Simulation summary

At the DFT (r2SCAN) level, Ru4V3Mg (P4/mmm) shows a C_abs/V of a small sphere in water (400–700 nm) of 6.8 μm²/μm³ and a C_abs/V of a small sphere in water (700–1350 nm) of 2.5 μm²/μm³.

According to DFT (r2SCAN), V3MoGa2C2 (P3m1) has a C_abs/V of a small sphere in water (400–700 nm) of 11 μm²/μm³ and a C_abs/V of a small sphere in water (700–1350 nm) of 5.7 μm²/μm³.

According to DFT (r2SCAN), Al6Au2Pd (Immm) has a C_abs/V of a small sphere in water (400–700 nm) of 30 μm²/μm³ and a C_abs/V of a small sphere in water (700–1350 nm) of 1.2 μm²/μm³.

According to DFT (r2SCAN), Sn6NiSc2 (Cmmm) has a C_abs/V of a small sphere in water (400–700 nm) of 12 μm²/μm³ and a C_abs/V of a small sphere in water (700–1350 nm) of 3.9 μm²/μm³.

At the DFT (r2SCAN) level, AlAu4Cu2Sb (R-3m) shows a C_abs/V of a small sphere in water (400–700 nm) of 17 μm²/μm³ and a C_abs/V of a small sphere in water (700–1350 nm) of 2.9 μm²/μm³.

At the DFT (r2SCAN) level, NiErGe2 (Immm) shows a C_abs/V of a small sphere in water (400–700 nm) of 14 μm²/μm³ and a C_abs/V of a small sphere in water (700–1350 nm) of 5.7 μm²/μm³.

According to DFT (r2SCAN), Pt2Ni3La (Cmmm) has a C_abs/V of a small sphere in water (400–700 nm) of 15 μm²/μm³ and a C_abs/V of a small sphere in water (700–1350 nm) of 4.0 μm²/μm³.

At the DFT (r2SCAN) level, GaInCu2Pd2Ti2 (P-4m2) shows a C_abs/V of a small sphere in water (400–700 nm) of 12 μm²/μm³ and a C_abs/V of a small sphere in water (700–1350 nm) of 5.6 μm²/μm³.